Simulation summary

r²SCAN on HSE06 geometries predicts that Au on Si's site next to C on Si's site in diamond cubic Si [Fd-3m] (charge -1, spin 1, about C3v symmetry, nucleus: Si with 3 Si at 2.35 Å and 1 Au at 2.47 Å, 2.47 Å from the atom with the most spin, mean of 3 alike) has a spin density integrated over the atom's Voronoi cell of 0.255 electrons.
optB88-vdW//rev-vdW-DF2 gives the reaction IrO(cod)* → IrO* + cod* on Ir(111) (cod: 1,5-cyclooctadiene) (remark: the same calculation in rev-vdW-DF2 missed its lab check) a transition-state energy relative to the adsorbed reactant of 1.76 eV.